First-principles data

When the reaction HfCp(NMe2)3 → Hf(C5H5)(NMe2)2* + NMe2* (HfCp(NMe2)3 = (cyclopentadienyl)tris(dimethylamido)hafnium) at a full inhibitor layer of pivalic acid (bound by tBuCOOH → C5H9O2* + ½ H2; 3.4 per nm²) on pristine Cu(111) (surface cell area 1.48 nm², p = 10 Pa) is calculated with transition-state theory on optB88-vdW//r²SCAN+rVV10 (remark: not checked against measurements; a structure isn't fully relaxed; from a constrained structure, not a true saddle; the inhibitors move aside, over an unknown barrier; with estimated vibrations), the base-10 logarithm of the unimolecular rate constant from the adsorbed state in s⁻¹ at 250 °C is -25.5.